First-principles data

GFN1-xTB (tight binding) predicts that Sn$_3$Ge$_5$ in Pm, monoclinic (+1% equibiaxial strain in (001), other strain components zero) has an energy relative to the unstrained cell of 1.747 meV/atom and a mean in-plane stress, positive in tension of 1.050 GPa.

AM05 predicts that C49 titanium disilicide in Cmcm, orthorhombic (biaxially strained by +1.5% in the (010) plane) has a density of states within about 0.2 eV of the Fermi level of 0.281 states/eV per atom.

SevenNet-l3i5 (machine-learned potential) gives Zn$_4$HgSe$_3$Te$_2$ in R3m, rhombohedral an elastic constant C44 of 15.49 GPa.

PBE predicts that Ta$_2$LiRbO$_6$ in Pmm2, orthorhombic has an energy of formation of -2.62 eV/atom.

HSE06 gives Y$_3$GaN$_4$ in P-43m, cubic a calculated band gap of 1.48 eV.

PET-OMat-S (machine-learned potential) predicts that NiCuPt in F-43m, cubic (remark: without LO-TO splitting) has a top optical phonon of 259 cm-1.

PBEsol gives CuNi in Cmmm, orthorhombic (remark: doubtful) a density of states within about 0.2 eV of the Fermi level of 0.863 states/eV per atom.

PBEsol gives WN in P63/mmc (remark: without LO-TO splitting) a top optical phonon of 628 cm-1.